Calculated properties

[HSE06-D3(BJ)//r2SCAN+rVV10] amorphous Al2O3 with 7.2 OH per nm², reaction O-H* + MoF6 → O-MoF5* + HF at a full inhibitor layer of (dimethylamino)trimethylsilane (bound by SiMe3(NMe2) + H* → SiC3H9* + C2H7N; 2.7 per nm²), less one molecule per cell,, 1.11 nm² cell (remark: not checked against measurements; one patch of a glass that a learned potential made; the slab has a lower form): ΔE_TS, inhibited minus uninhibited surface, each at its best site = 0.39 eV
[rev-vdW-DF2//r2SCAN+rVV10] TiN(111), with a full layer of NH in the places of the next N, reaction N-H* + RuCp2 → N-Ru(C5H5)* + CpH (RuCp2 = bis(cyclopentadienyl)ruthenium), 0.93 nm² cell (remark: not checked against measurements; the gaseous product is hardly bound there): ΔE_rxn (separated reactants → adsorbed products) = 1.83 eV
[rev-vdW-DF2//r2SCAN+rVV10] α-cristobalite SiO₂(101) with 4.9 Q³ silanols per nm², bis(ethylbenzene)molybdenum adsorbed, in-plane cell area 1.63 nm² (remark: not checked against measurements): molecular ΔE_ads (negative for binding) = -0.87 eV
[transition-state theory on optB88-vdW//r2SCAN+rVV10] bare W(110), bis(diethylamino)silane adsorbed on a full inhibitor layer of aniline (bound by aniline → C6H6N* + ½ H2; 2.7 per nm²), 1.48 nm² cell, gas at 10 Pa (remark: not checked against measurements; with estimated vibrations): log10 θ_mol,eq (fractional, non-reactive) at 250 °C = -5.8
[rev-vdW-DF2//r2SCAN+rVV10] amorphous WO3 with 4.1 OH per nm² (a model of tungsten's native oxide), carrying the product of O-H* + Ru(EtCp)(NC4H4) → O-Ru(EtCp)* + pyrrole, reaction Ru(EtCp)* + H2 → RuH* + EtCpH, 1.46 nm² cell (remark: not checked against measurements; a lower path may exist; includes a rearrangement of the surface; one patch of a glass that a learned potential made; the reference surface relaxed to a lower form): transition-state energy relative to the adsorbed state = 1.37 eV
[r2SCAN+rVV10] clean Rh(111), MoOCl4 adsorbed, in-plane cell area 0.99 nm² (remark: a lower, reacted state exists; r2SCAN+rVV10's magnetism here may be an artefact): molecular ΔE_ads (negative for binding) = -4.07 eV
[transition-state theory on r2SCAN+rVV10] amorphous HfO2 with 6.7 OH per nm², reaction O-H* + InCp → O-In* + CpH (InCp = (cyclopentadienyl)indium), 1.19 nm² cell, gas at 10 Pa (remark: this method missed its lab check on sticking probabilities; one patch of a glass that a learned potential made): k_B T² d ln k/dT for the reaction from the adsorbed state at 250 °C = 0.62 eV, log10 of the prefactor of the reaction from the adsorbed state in s⁻¹ at 250 °C = 11.9, base-10 logarithm of the unimolecular rate constant from the adsorbed state in s⁻¹ at 250 °C = 6.0, log10 k_r (reverse reaction, k_r in s⁻¹) at 250 °C = 8.1, decadic logarithm of the reaction probability per incident molecule at 250 °C = -2.7
[optB88-vdW//r2SCAN+rVV10] (2×1)-O/Mo(110) with 1/2 ML of O at 3-fold sites, reaction MoCl5 → MoCl4* + Cl* at a full inhibitor layer of (dimethylamino)trimethylsilane (bound by SiMe3(NMe2) → SiC3H9* + C2H6N*; 1.1 per nm²), in-plane cell area 1.82 nm² (remark: not checked against measurements; other bonds change too; the inhibitors move aside, over an unknown barrier): ΔE_rxn (separated reactants → adsorbed products) = -2.92 eV
[transition-state theory on HSE06-D3(BJ)//r2SCAN+rVV10] hydroxylated wurtzite ZnO(0001) (5.6 bridging OH/nm²), reaction HfCl4 → HfCl3* + Cl* at a full inhibitor layer of (dimethylamino)trimethylsilane (bound by SiMe3(NMe2) + H* → SiC3H9* + C2H7N; 2.8 per nm²), A = 1.44 nm², P = 10 Pa (remark: not checked against measurements; a product has no bond to the surface, and might desorb; a surface atom is drawn up, over an unknown barrier; the polar slab has an unscreened field; the product can fall back, so it assumes a further step that takes 1 s; with estimated vibrations): log₁₀ of the net reaction rate per surface site (s⁻¹) at 150 °C, side reactions ignored = -9.2, log₁₀ of the net reaction rate per surface site (s⁻¹) at 250 °C, side reactions ignored = -7.7, log₁₀ of the net reaction rate per surface site (s⁻¹) at 350 °C, side reactions ignored = -7.3
[transition-state theory on r2SCAN+rVV10] clean Ru(0001), tris(tert-butoxy)(hydroxy)silane adsorbed on a full inhibitor layer of aniline (bound by aniline → C6H6N* + ½ H2; 1.9 per nm²), A = 1.57 nm², P = 10 Pa (remark: not checked against measurements; with estimated vibrations): log10 θ_mol,eq (fractional, non-reactive) at 250 °C = -1.5
[transition-state theory on rev-vdW-DF2//r2SCAN+rVV10] clean Cu(111), reaction [C4H10Si]H* + Ru(EtCp)2 → [C4H10Si]Ru(EtCp)* + EtCpH (Ru(EtCp)2 = bis(ethylcyclopentadienyl)ruthenium) at a full inhibitor layer of butylsilane (bound by SiH3(nBu) → SiC4H11* + ½ H2; 6.1 per nm²), A = 1.48 nm², P = 10 Pa (remark: not checked against measurements; from a constrained structure, not a true saddle; the final products' energy is unknown; with estimated vibrations): log₁₀ of the net reaction rate per surface site (s⁻¹) at 150 °C, side reactions ignored = -116.8, log₁₀ of the net reaction rate per surface site (s⁻¹) at 250 °C, side reactions ignored = -94.6, log₁₀ of the net reaction rate per surface site (s⁻¹) at 350 °C, side reactions ignored = -79.5
[transition-state theory on ωB97M-V//r2SCAN+rVV10] (0001) surface of β-Si₃N₄ with 6.0 OH and 6.0 NH groups per square nanometre, reaction O-H* + Ru(C6H6)(chd) → O-Ru(chd)(C6H6·H)* (Ru(C6H6)(chd) = (benzene)(1,3-cyclohexadiene)ruthenium), A = 1.50 nm², P = 10 Pa (remark: r2SCAN+rVV10 missed its lab check on sticking probabilities; a lower path may exist; the slab has a lower form; with estimated vibrations): base-10 logarithm of the unimolecular rate constant from the adsorbed state in s⁻¹ at 250 °C = -5.4
[RPBE//r2SCAN+rVV10] bare TiSi₂(001) in the C54 phase, reaction C5H4N* + H2 → pyridine + H* at a full inhibitor layer of pyridine (bound by pyridine → C5H4N* + H*; 3.8 per nm²), in-plane cell area 1.57 nm² (remark: r2SCAN+rVV10 missed its lab check on layers' densities and losses; a higher saddle may lie on the way; other bonds change too; the slab has a lower form): transition-state energy relative to the adsorbed state = 1.53 eV, energy of the transition state with respect to the separated reactants = 1.59 eV
[r2SCAN+rVV10] OH-covered wurtzite CoO(0001) (5.7 bridging OH/nm²) as a model for the native oxide on Co, bis(ethylcyclopentadienyl)ruthenium adsorbed on a full inhibitor layer of butylphosphonic acid (bound by BuPO3H2 → PC4H10O3* + H*; 2.8 per nm²), less one molecule per cell,, in-plane cell area 1.40 nm²: minimum H(molecule)–Co(surface) distance = 2.76 Å, height of the precursor Ru atom above the topmost heavy atom of the undisturbed layer = -1.7 Å, total Bader charge of the adsorbed molecule = 0.01 e
[transition-state theory on rev-vdW-DF2//r2SCAN+rVV10] Si0.5Ge0.5(100)-(2×1), with one H on each dimer atom, reaction Ge-H* + MoOCl4 → Ge-Cl* + MoHOCl3, 1.22 nm² cell, gas at 10 Pa (remark: this method missed its lab check on sticking probabilities; an electron probably moves on adsorption; one random arrangement of the alloy; with estimated vibrations): log₁₀ of the net reaction rate per surface site (s⁻¹) at 150 °C, side reactions ignored = -0.4, log₁₀ of the net reaction rate per surface site (s⁻¹) at 250 °C, side reactions ignored = -0.4, log₁₀ of the net reaction rate per surface site (s⁻¹) at 350 °C, side reactions ignored = -0.4, log₁₀ of the net reaction rate per surface site (s⁻¹) at 450 °C, side reactions ignored = -0.4
[transition-state theory on rev-vdW-DF2//r2SCAN+rVV10] Cu2O(100) with 5.6 bridging OH per nm² (a model of copper's native oxide), carrying the product of Mo(cht)(CO)3 → Mo(cht)(CO)2* + CO, reaction Mo(cht)(CO)2* + H2 → Mo(cht)(CO)(H2)* + CO, 1.43 nm² cell, gas at 10 Pa (remark: not checked against measurements; an unconfirmed saddle; the adsorbed and transition states count from slightly different forms of the surface; with estimated vibrations): log₁₀ of the net reaction rate per surface site (s⁻¹) at 150 °C, side reactions ignored = -11.7, log₁₀ of the net reaction rate per surface site (s⁻¹) at 250 °C, side reactions ignored = -8.6, log₁₀ of the net reaction rate per surface site (s⁻¹) at 350 °C, side reactions ignored = -6.5, log₁₀ of the net reaction rate per surface site (s⁻¹) at 450 °C, side reactions ignored = -5.0